Crystal & Space group & System & Theory & Result \\
\hline
BaCaRu2O6 & I-42m & - & GGA-PBE & energy of formation -1.7 eV per atom \\
PbSi5C5Sn & No. 156 & at 4 GPa & rev-vdW-DF2 & volume 13 Å³ per atom \\